Simulation summary

| formula | space group | system | method | remark | relative resistivity change in a transverse magnetic field (orbital effect, averaged over three axes, B times mean free path of 100 T nm) [%] | relative resistivity change in a transverse magnetic field (orbital effect, averaged over three axes, B times mean free path of 1000 T nm) [%] | orbital Δρ/ρ (B ∥ I, three-axis average, Bℓ = 100 T nm) [%] | orbital Δρ/ρ (B ∥ I, three-axis average, Bℓ = 1000 T nm) [%] |
|---|---|---|---|---|---|---|---|---|
| BaSi | Cmcm | r2SCAN structure, axes c < a < b | LAK + Boltzmann transport with a constant mean free path | not checked against measurements | 2.8 | 120 | 0.39 | 4.6 |